Simulation summary

an O vacancy in amorphous InGaZnO4 of low density (4.75 g/cm³), 168-atom sample no. 4 by r2SCAN (remark: a learned potential made the glass; not checked against measurements; the RPA puts such levels lower in energy; corrected for the glass's own relaxation) => transition level below conduction band (+2/0, between each charge's most stable site) -0.04 eV